Computed values

Compound  Symmetry  System  Theory  Remark  Result  measured
PbTiO3/Ag0.5K0.5NbO3 heterojunction (substrate: SrTiO3(001))  -  -  a dielectric-dependent hybrid+SOC  -  hole barrier from the first layer into the second 0.665 eV; calculated first layer's gap 2.410 eV; calculated second layer's gap 2.588 eV  -
tetragonal CuBSe2(110)/cubic C(110) heterojunction  -  -  r2SCAN+rVV10 with HSE06 band edges  -  valence offset (film less substrate) 0.45 eV; conduction offset (film less substrate) -2.51 eV  -
monolayer ZrS2 on Au(111)  -  -  r2SCAN+rVV10 with HSE06 band edges  this method failed a lab check: a barrier's change between two contacts, against spectra  electron barrier 0.324 eV; hole barrier 1.662 eV  -
beryllium selenide  F-43m  -  hybrid DFT (HSE06)  -  calculated band gap with spin-orbit coupling 3.34 eV  band gap 4.2 eV
β-AlGaO3/β-Al0.5In0.5GaO3 on β-Ga2O3(010)  -  -  a dielectric-dependent hybrid+SOC  -  electron barrier from the first layer into the second -1.190 eV; calculated first layer's gap 6.116 eV; calculated second layer's gap 4.691 eV  -
InGaP2(001)–Nb2AlC interface  -  -  r2SCAN with HSE06 band edges  this method failed its lab check  electron barrier 0.54 eV; hole barrier 1.19 eV  -
Fd-3m Si(100) on I41/a SrMoO4(001)  -  -  r2SCAN+rVV10 with HSE06 band edges  -  valence offset (film less substrate) 4.65 eV; conduction offset (film less substrate) 0.59 eV  -
Rh(111) coating on Si3N4(10−10) (β-silicon nitride type)  -  -  r2SCAN+rVV10  this method failed its lab check  work of separation 2.67 J/m²; work of adhesion (at most twice the metal's surface energy) 2.67 J/m²; contact angle 90 degrees  -
film of cubic Pd(110) on orthorhombic Rb2ZnCl4(010)  -  -  r2SCAN+rVV10  -  shortest distance across 2.35 Å; interface dipole 0.80 eV  -
Pm-3m PrMg(111) on R-3m Bi2Se3(0001)  -  -  r2SCAN+rVV10  -  shortest distance across 2.55 Å; interface dipole -2.62 eV  -
film of tetragonal MnGa(001) on orthorhombic Zn2SnO4(001) [spinel (100)]  -  -  r2SCAN+rVV10  this method failed a lab check: work of separation  work of separation 2.02 J/m²  -
ZnTe(001)–Cu interface  -  -  r2SCAN with HSE06 band edges  this method failed a lab check: a barrier's change between two contacts on one III–V crystal; this method failed a lab check: a barrier's change between two nitrides or other such compounds on Si or Ge  electron barrier 1.02 eV; hole barrier 0.93 eV  -
tetragonal Ba3SiO5(112)/cubic Xe(110) heterojunction  -  -  r2SCAN+rVV10 with HSE06 band edges  -  valence offset (film less substrate) 4.31 eV; conduction offset (film less substrate) 2.28 eV  -
α-Ga2O3(11-20)–ZrIr2 interface  -  -  DFT (r2SCAN)  -  interface energy 0.55 J/m²  -
PdSe2/TiNBr heterobilayer  -  -  r2SCAN+rVV10  unreliable, as it has next to no gap  binding energy 11.64 meV/Å²; spacing 3.331 Å; interface dipole -0.067 eV  -
film of tetragonal In(110) on orthorhombic YAlO3(100)  -  -  r2SCAN+rVV10  this method failed a lab check: work of separation  work of separation 0.74 J/m²  -
film of cubic PtIn2(111) on monoclinic Gd3BiO3(100)  -  -  r2SCAN+rVV10  -  shortest distance across 2.27 Å; interface dipole 1.31 eV  -
diamond(110)–ScIn3 interface  -  -  r2SCAN with HSE06 band edges  this method failed its lab check  electron barrier 4.10 eV; hole barrier 1.20 eV  -
F-43m CuI(110) on F-43m InP(110)  -  -  r2SCAN+rVV10  not checked against measurements  valence offset (film less substrate) 0.69 eV; conduction offset (film less substrate) 1.17 eV  -
TiNi on 4H-SiC(000-1)  -  -  r2SCAN with HSE06 band edges  this method failed its lab check  electron barrier 0.99 eV; hole barrier 2.15 eV  -
Ga0.5Al0.5As/AlP0.1875As0.8125 heterojunction (substrate: Ga0.5Al0.5As(001))  -  -  HSE06+SOC  -  electron barrier from the first layer into the second -0.359 eV; hole barrier from the first layer into the second 0.353 eV; calculated first layer's gap 1.955 eV; calculated second layer's gap 1.950 eV  -
Mo(110) coating on WSi-ended W5Si3-type W5Si3(110)  -  -  r2SCAN+rVV10  -  spacing 2.00 Å  -
monoclinic In2Ge2O7(010)/monoclinic MgGeO3(110) heterojunction  -  -  r2SCAN+rVV10 with HSE06 band edges  -  valence offset (film less substrate) 0.23 eV; conduction offset (film less substrate) -0.48 eV  -
Si(001)/TiN(001) heterointerface with S atoms occupying Si sites  -  sheet concentration of 1.35×10¹⁴ atoms/cm²  hybrid DFT (HSE06)  a lone dopant may differ; an idealized interface; the same calculation in r2SCAN failed its lab check  segregation energy (from the interior of Si) -3.41 eV  -
Fm-3m BaS(100) on P6322 BaAl2O4(0001)  -  -  r2SCAN+rVV10  -  work of separation 1.35 J/m²; shortest distance across 2.33 Å; interface dipole -0.94 eV  -
amorphous Al2O3/Zr3Hf interface  -  -  DFT (r2SCAN)  a learned potential made the glass; this method failed a lab check: effective work function on HfO₂  effective work function 3.727 eV  -
Re(0001)–1L PdS2 interface  -  -  r2SCAN+rVV10 with HSE06 band edges  the sheet didn't stay whole; this method failed a lab check: a barrier's change between two contacts, against spectra  electron barrier 1.096 eV; hole barrier 1.141 eV  -
Sn(100) coating on rutile-type MgF2(100)  -  -  r2SCAN+rVV10  this method failed a lab check: a work of adhesion's change between two substrates  work of separation 0.21 J/m²; work of adhesion (at most twice the metal's surface energy) 0.21 J/m²; contact angle 130 degrees  -
1L MoS2 with an amorphous Zr0.6Y0.4O1.8 overlayer  -  -  DFT (r2SCAN)  a learned potential made the glass; this method failed its lab check  insulator density 5.144 g/cm³; insulator's optical permittivity 4.191  -
R3m InSe(0001) on P-3m1 CaMg2N2(0001)  -  -  r2SCAN+rVV10  -  work of separation 0.41 J/m²; shortest distance across 2.95 Å; interface dipole 0.95 eV  -
film of monoclinic HfS3(001) on orthorhombic AlInN2(010) [wurtzite (10-10)]  -  -  r2SCAN+rVV10  -  work of separation 0.48 J/m²; shortest distance across 2.97 Å; interface dipole -0.16 eV  -
ErAu on 6H-SiC(0001)  -  -  DFT (r2SCAN)  -  interface energy 1.38 J/m²  -